DFT results

crystal  space group  case  functional  remark  result  experiment
Rh<sub>3</sub>Co<sub>4</sub>Ag  Pmm2, No. 25  -  SevenNet-0 (machine-learned potential)  -  shear modulus (Hill average) 30.31 GPa; Young's modulus (Hill average) 85.88 GPa; Poisson's ratio (Hill average) 0.417; longitudinal speed of sound in a polycrystal 4.546 km/s; transverse speed of sound in a polycrystal 1.716 km/s; elastic Debye temperature 245.6 K  -
3R-WS<sub>2</sub>  -  -  rev-vdW-DF2  -  shear modulus (Hill average) 42.37 GPa; Young's modulus (Hill average) 102.7 GPa; energy relative to the trigonal prismatic (2H) structure 0.780 meV/atom; Poisson's ratio (Hill average) 0.212  WS2 (P63/mmc): Young's modulus 302.4 GPa (monolayer)
Cd4SSe2Te  R3m  -  PET-MAD-S 1.6 (machine-learned potential)  -  shear modulus (Hill average) 15.42 GPa; Young's modulus (Hill average) 41.67 GPa; elastic constant C11 71.10 GPa; elastic constant C12 35.84 GPa; elastic constant C13 31.90 GPa; elastic constant C33 77.55 GPa  -
BaRa<sub>2</sub>Sc<sub>3</sub>Si<sub>3</sub>H<sub>3</sub>  R3, No. 146  -  r²SCAN  -  shear modulus (Hill average) 18.89 GPa; Young's modulus (Hill average) 48.65 GPa; elastic constant C11 81.11 GPa; elastic constant C12 46.36 GPa; elastic constant C13 24.80 GPa  -
K<sub>2</sub>InH<sub>5</sub>  P4/mmm, No. 123  -  LDA  -  shear modulus (Hill average) 12.93 GPa; Young's modulus (Hill average) 32.24 GPa; elastic constant C11 40.11 GPa; elastic constant C12 1.43 GPa; elastic constant C13 11.95 GPa  -
KUCuTe<sub>3</sub>  Cmcm, No. 63  -  MACE-MPA-0 (machine-learned potential)  -  shear modulus (Hill average) 8.46 GPa; Young's modulus (Hill average) 22.48 GPa; Poisson's ratio (Hill average) 0.328; longitudinal speed of sound in a polycrystal 2.327 km/s; transverse speed of sound in a polycrystal 1.177 km/s; elastic Debye temperature 122.8 K  -
Zn<sub>2</sub>GeO<sub>4</sub>  I-42d, No. 122  -  PBEsol  -  shear modulus (Hill average) 37.17 GPa; Young's modulus (Hill average) 100.3 GPa; elastic constant C11 135.9 GPa; elastic constant C12 98.77 GPa; elastic constant C13 95.25 GPa  -
RbCuAg<sub>2</sub>Se<sub>2</sub>  C2/m, No. 12  -  PET-OMat-S (machine-learned potential)  -  shear modulus (Hill average) 6.79 GPa; Young's modulus (Hill average) 17.19 GPa; Poisson's ratio (Hill average) 0.266; longitudinal speed of sound in a polycrystal 2.159 km/s; transverse speed of sound in a polycrystal 1.218 km/s; elastic Debye temperature 127.6 K  -
Hf<sub>4</sub>InC<sub>2</sub>Bi  P-6m2, No. 187  -  MACE-MPA-0 (machine-learned potential)  -  shear modulus (Hill average) 73.27 GPa; Young's modulus (Hill average) 186.5 GPa; elastic constant C11 245.1 GPa; elastic constant C12 100.4 GPa; elastic constant C13 79.25 GPa; elastic constant C33 224.8 GPa  -
BaZn2O3  Immm  -  rigid-ion Morse (force field)  doubtful: it relaxed to a cell whose proportions differ from the given one's by over 8%  shear modulus (Hill average) 49.67 GPa; Young's modulus (Hill average) 131.2 GPa; Poisson's ratio (Hill average) 0.320; longitudinal speed of sound in a polycrystal 5.260 km/s; transverse speed of sound in a polycrystal 2.704 km/s; elastic Debye temperature 384.6 K  -
TaNi<sub>7</sub>  I4/mmm, No. 139  -  EAM (force field)  -  shear modulus (Hill average) 88.41 GPa; Young's modulus (Hill average) 230.6 GPa; elastic constant C11 279.9 GPa; elastic constant C12 168.3 GPa; elastic constant C13 154.7 GPa; elastic constant C33 253.5 GPa  -
SiSe<sub>2</sub>  I-42d, No. 122  -  rev-vdW-DF2  -  shear modulus (Hill average) 16.48 GPa; Young's modulus (Hill average) 40.68 GPa; elastic constant C11 48.50 GPa; elastic constant C12 -0.12 GPa; elastic constant C13 26.42 GPa  -
TaW<sub>2</sub>B<sub>4</sub>  Immm, No. 71  -  PET-MAD-S 1.6 (machine-learned potential)  -  shear modulus (Hill average) 174.1 GPa; Young's modulus (Hill average) 431.7 GPa; Poisson's ratio (Hill average) 0.240; longitudinal speed of sound in a polycrystal 5.964 km/s; transverse speed of sound in a polycrystal 3.489 km/s; elastic Debye temperature 538.0 K  -
CePtSi  P63/mmc  -  PBEsol  -  shear modulus (Hill average) 43.91 GPa; Young's modulus (Hill average) 117.9 GPa; elastic constant C11 231.8 GPa; elastic constant C12 140.2 GPa; elastic constant C13 89.56 GPa; elastic constant C33 121.9 GPa  -
LiAlSnPbO<sub>6</sub>  R3, No. 146  -  MACE-MPA-0 (machine-learned potential)  -  shear modulus (Hill average) 70.10 GPa; Young's modulus (Hill average) 171.7 GPa; elastic constant C11 233.0 GPa; elastic constant C12 83.98 GPa; elastic constant C13 42.11 GPa; elastic constant C33 161.3 GPa  -
AgHg<sub>2</sub>InSe<sub>2</sub>S<sub>2</sub>  Cm, No. 8  -  PET-OMat-S (machine-learned potential)  -  shear modulus (Hill average) 15.17 GPa; Young's modulus (Hill average) 40.97 GPa; highest zone-centre vibration of the computed cell 273.2 cm⁻¹; energy relative to the Fmm2 order -1.110 meV/atom; Poisson's ratio (Hill average) 0.351; longitudinal speed of sound in a polycrystal 3.237 km/s  -
NiAl7  I4/mmm  -  r²SCAN  -  shear modulus (Hill average) 63.23 GPa; Young's modulus (Hill average) 158.6 GPa; elastic constant C11 169.3 GPa; elastic constant C12 92.63 GPa; elastic constant C13 60.79 GPa; elastic constant C33 202.3 GPa  -
ScBiIn<sub>2</sub>O<sub>6</sub>  P-6m2, No. 187  -  SevenNet-l3i5 (machine-learned potential)  -  shear modulus (Hill average) 43.55 GPa; Young's modulus (Hill average) 118.1 GPa; elastic constant C11 204.9 GPa; elastic constant C12 139.4 GPa; elastic constant C13 99.80 GPa; elastic constant C33 167.3 GPa  -
In<sub>2</sub>GaAl<sub>2</sub>BAs<sub>6</sub>  P1, No. 1  P1 ordered phase, 60% dissimilar pairs  PET-OMAD-S+D3(BJ) (machine-learned potential)  -  shear modulus (Hill average) 34.92 GPa; Young's modulus (Hill average) 89.96 GPa; highest zone-centre vibration of the computed cell 598.8 cm⁻¹; energy relative to the Cm order with 30% unlike pairs 0.115 meV/atom; Poisson's ratio (Hill average) 0.288; Vickers hardness (empirical estimate) 5.272 GPa  -
NiAgCu<sub>6</sub>  Pmm2, No. 25  -  EAM (force field)  -  shear modulus (Hill average) 25.90 GPa; Young's modulus (Hill average) 72.47 GPa; highest zone-centre vibration of the computed cell 263.0 cm⁻¹; Poisson's ratio (Hill average) 0.399; longitudinal speed of sound in a polycrystal 4.144 km/s; transverse speed of sound in a polycrystal 1.699 km/s  -
ordered Ga<sub>0.2</sub>Al<sub>0.8</sub>P<sub>0.8</sub>As<sub>0.2</sub>  I-4, No. 82  -  MACE-MPA-0 (machine-learned potential)  -  shear modulus (Hill average) 42.99 GPa; Young's modulus (Hill average) 111.5 GPa; elastic constant C11 138.6 GPa; elastic constant C12 61.85 GPa; elastic constant C13 73.52 GPa; elastic constant C33 129.5 GPa  -
Pd<sub>3</sub>Cd<sub>4</sub>  Immm, No. 71  -  MACE-MPA-0 (machine-learned potential)  -  shear modulus (Hill average) 25.61 GPa; Young's modulus (Hill average) 69.72 GPa; Poisson's ratio (Hill average) 0.361; longitudinal speed of sound in a polycrystal 3.422 km/s; transverse speed of sound in a polycrystal 1.595 km/s; elastic Debye temperature 203.6 K  -
Hf2TiV2Se10  P-3m1  -  rVV10  -  shear modulus (Hill average) 21.49 GPa; Young's modulus (Hill average) 54.44 GPa; elastic constant C11 97.05 GPa; elastic constant C12 31.01 GPa; elastic constant C13 17.49 GPa; elastic constant C33 48.64 GPa  -
LaAu<sub>4</sub>Al<sub>3</sub>  P4/mmm, No. 123  using the LaAu<sub>4</sub>Ga<sub>3</sub> cell parameters  HSE06  doubtful: the k-mesh, or the interpolation on it, may be too coarse  shear modulus (Hill average) 31.12 GPa; Young's modulus (Hill average) 84.35 GPa; elastic constant C44 25.47 GPa  -